Simulation summary

[r2SCAN meta-GGA] La3CdAlS7 (P63), at 300 K: lattice component of thermal conductivity (κl) = 1.7 W/(m·K), κL (isotopically pure) = 1.7 W/(m·K), phonon thermal conductivity κph in grains of size 100 nm = 1.1 W/(m·K), phonon thermal diffusivity Dph = 1.0 mm²/s, volumetric heat capacity at constant volume = 1.61 MJ/(m³ K), heat-capacity-weighted phonon–phonon linewidth in per cent of frequency = 2.8
[r2SCAN meta-GGA] monoclinic O6 Ru1 Sr2 Tm1 (P21/c) (remark: 4f levels left out): formation energy relative to the convex hull = 0.0 meV per atom, volumetric mass density = 6.71 g/cm3, total moment (4f moments not included) = 0.00 μB per formula unit
[r2SCAN meta-GGA] rhombohedral Ba3 O9 Tm4 (R32) (remark: without LO-TO splitting): ω_max(Γ) = 693 1/cm
[r2SCAN+rVV10] orthorhombic Ba1 P4 Te2 (Pnma) (remark: without LO-TO splitting): ω_max(Γ) = 497 1/cm
[r2SCAN+rVV10] ZrSiTe4 (Cmc21), at 300 K: lattice contribution to the thermal conductivity along a within one grain of size 100 nm = 5.6 W/(m·K), κL ∥ b (within one 100 nm grain) = 0.52 W/(m·K), c-axis lattice thermal conductivity of a single 100 nm grain = 1.7 W/(m·K)
[r2SCAN meta-GGA] beta-SnB4O7: Fröhlich coupling constant α for electrons = 2.98, Eb (electron polaron) = 182 meV, m*_pol (electron) = 1.2 mₑ, dimensionless Fröhlich hole–phonon coupling constant = 4.66, hole-polaron binding energy Eb = 293 meV, polaron effective mass mp* (holes) = 5.4 mₑ
[HSE06 with spin–orbit coupling] Hg2ZnS3 (P3m1), electrons: S at carrier concentration 1e+18 cm⁻³ and T = 300 K = -213 μV/K, S at carrier concentration 1e+19 cm⁻³ and T = 300 K = -72 μV/K, S at carrier concentration 1e+20 cm⁻³ and T = 300 K = -22 μV/K
[PBEsol with spin–orbit coupling] HfSiSe (P4/nmm): ħω_p = 2.5 eV, Fermi velocity vF (rms) = 0.55 ×10⁶ m/s, DOS at EF summed over both spin channels = 0.14 per eV per atom, λe-ph = 0.14, transport e-ph coupling strength (λtr) = 0.14, energy below which phonons contribute 50% of the transport coupling constant λtr = 21 meV
[r2SCAN meta-GGA] tetragonal Au1 Cu2 P1 S4 (I-42m) (remark: has imaginary modes): electronic contribution to the dielectric constant = 9.71, index of refraction (n) = 3.12, birefringence = 0.148, electronic zero-frequency reflectivity R(0) = 0.264, electronic polarizability αe = 26.0 Å³ per formula unit, largest ωLO among the polar modes = 485 1/cm
[r2SCAN meta-GGA] cubic La3 O6 Y1 (Ia-3): single-axis rms displacement u_rms (La, 0 K) = 0.032 Å, single-axis rms displacement u_rms (Y, 0 K) = 0.036 Å, single-axis rms displacement u_rms (O, 0 K) = 0.059 Å
[r2SCAN+rVV10] tetragonal Ba4 In2 S5 Se2 (P4/mbm): √⟨u_c²⟩ of S at 298 K = 0.109 Å, r.m.s. amplitude of thermal vibration of S transverse to the c-axis at T = 298 K = 0.113 Å
[r2SCAN meta-GGA] hexagonal Ag1 Ca1 P1 (P-62m): average self-force constant of Ca = 88 N/m, average self-force constant of Ag = 50 N/m, average self-force constant of P = 99 N/m
[r2SCAN meta-GGA] rhombohedral B1 Cl2 K1 O3 Zn2 (R32): formation energy relative to the convex hull = 0.0 meV per atom, E_coh per atom = 4.39 eV/atom, volumetric mass density = 2.67 g/cm3
[r2SCAN with spin–orbit coupling] rocksalt MgS, electrons in the conduction band: S at carrier concentration 1e+18 cm⁻³ and T = 600 K = -549 μV/K, S at carrier concentration 1e+19 cm⁻³ and T = 600 K = -353 μV/K, S at carrier concentration 1e+20 cm⁻³ and T = 600 K = -168 μV/K, S at carrier concentration 1e+21 cm⁻³ and T = 600 K = -50 μV/K
[r2SCAN meta-GGA] orthorhombic H2 Na3 Np1 O6 (Fdd2) (remark: without LO-TO splitting): ω_max(Γ) = 3665 1/cm
[HSE06 with spin–orbit coupling] monoclinic Ba1 F10 Te2 (C2/c), p-type conduction: S at carrier concentration 1e+18 cm⁻³ and T = 600 K = 790 μV/K, S at carrier concentration 1e+19 cm⁻³ and T = 600 K = 591 μV/K, S at carrier concentration 1e+20 cm⁻³ and T = 600 K = 393 μV/K, S at carrier concentration 1e+21 cm⁻³ and T = 600 K = 194 μV/K